Q: What does G0W0 from r2SCAN give for Na4P2S7 (Fmm2)?
A: The calculated difference between the direct and fundamental G0W0 band gaps without excitonic effects is 0.00 eV.

Q: What does G0W0 from r2SCAN give for TaCs3S4 (I-43m)?
A: The calculated difference between the direct and fundamental G0W0 band gaps without excitonic effects is 0.00 eV.

Task: estimate the G0W0 from r2SCAN result for α-TiNBr (Pmmn).
Answer: calculated difference between the direct and fundamental G0W0 band gaps without excitonic effects 0.00 eV

Q: What does G0W0 from r2SCAN give for layered CoLiO2 (R-3m)?
A: The calculated difference between the direct and fundamental G0W0 band gaps without excitonic effects is 0.05 eV.

Q: What does G0W0 from r2SCAN give for Al3AgS5 (P1)?
A: The calculated difference between the direct and fundamental G0W0 band gaps without excitonic effects is 0.12 eV.

Task: estimate the G0W0 from r2SCAN result for MgSiF6 (R-3).
Answer: calculated difference between the direct and fundamental G0W0 band gaps without excitonic effects 0.00 eV

Q: What does G0W0 from r2SCAN give for Al9KO14 (P2_1/c)?
A: The calculated difference between the direct and fundamental G0W0 band gaps without excitonic effects is 0.02 eV.

Q: What does G0W0 from r2SCAN give for Ca2SiB2O7 (C2/c)?
A: The calculated difference between the direct and fundamental G0W0 band gaps without excitonic effects is 0.13 eV.